We ran LDA on the (10-10) surface plane of hexagonal diamond Si (space group P6_3/mmc) (H-passivated thin film, t = 6.7 Å) (remark: doubtful: it includes the strain energy of another functional's geometry) and found that its surface energy relative to the bulk and H2 molecules is 0.007 J/m².
When the (110) surface plane of Ge (H-passivated thin film, t = 6.1 Å) is calculated with r2SCAN, the surface energy relative to the bulk and H2 molecules is 0.331 J/m².
When the (10-10) surface plane of 4H-SiC (H-passivated thin film, t = 5.4 Å) is calculated with r2SCAN, the surface energy relative to the bulk and H2 molecules is -0.013 J/m².
We ran PET-MAD-S 1.6 (machine-learned potential) on the (10-10) surface of SnGe (space group P-3m1) (7.4 Å film, hydrogen-capped) and found that its surface energy relative to the bulk and H2 molecules is 0.322 J/m².
When the (001) surface plane of SiGe (space group C2/c) (H-passivated thin film, t = 7.2 Å) is calculated with LDA (remark: doubtful: it includes the strain energy of another functional's geometry), the surface energy relative to the bulk and H2 molecules is -0.055 J/m².
We ran PBE on the (11-20) surface of SnSiGe2 (space group R3m) (8.2 Å film, hydrogen-capped) (remark: doubtful: it includes the strain energy of another functional's geometry) and found that its surface energy relative to the bulk and H2 molecules is 0.232 J/m².
When the (111) surface plane of C (space group Fd-3m) (H-passivated thin film, t = 12.3 Å) is calculated with MACE-MPA-0+D3(BJ) (machine-learned potential), the surface energy relative to the bulk and H2 molecules is -1.598 J/m².
We ran SevenNet-l3i5 (machine-learned potential) on the (0001) surface plane of lonsdaleite-type Sn (H-passivated thin film, t = 15.1 Å) and found that its surface energy relative to the bulk and H2 molecules is 0.652 J/m².